{"formula": "L12 NbRu₃", "xc": "RPBE + Boltzmann transport", "remark": "the same calculation in r2SCAN missed its lab check; the mean free path is too short for Boltzmann transport to be reliable", "carrier mean free path of the electrons at 295 K, as the ρλ product over the electron-phonon resistivity [nm]": 3.57, "λ_e (current-weighted, T = 295 K) [nm]": 4.70}
{"formula": "substitutional Ga on one Si site 1.9 Å below the Si-terminated PtSi(011) surface", "case": "axes b < a < c", "xc": "RPBE on rescaled rev-vdW-DF2 geometries", "remark": "the same calculation in rev-vdW-DF2 missed its lab check on pure metals", "substitutional incorporation energy (Ga source: gaseous GaH₃ minus 3/2 H₂, Si sink: crystalline Si) [eV]": -1.12, "segregation energy relative to the equivalent site 5.1 Å below the surface (negative if this site is favored) [eV]": 0.23}
{"formula": "gaseous SrCp2", "case": "name: bis(cyclopentadienyl)strontium", "xc": "ωB97X-D3(BJ)", "central atom–ligand distance d(Sr–C) [angstrom]": 2.773, "Cnt–Sr–Cnt angle (Cnt = cyclopentadienyl centroid) [°]": 178}
{"formula": "amorphous MoO3 with 4.1 OH per nm² (a model of molybdenum's native oxide), carrying the product of O-H* + MoO2Cl2 → O-MoO2Cl* + HCl", "case": "reaction MoO2Cl* + H2 → MoHOCl(OH)*, 1.46 nm² cell, gas at 10 Pa", "xc": "transition-state theory on HSE06-D3(BJ)//r2SCAN+rVV10", "remark": "not checked against measurements; one patch of a glass that a learned potential made; the precursor's own reaction is doubtful", "lg(k/s⁻¹) for the reaction starting from the adsorbed state, 250 °C": -5.2}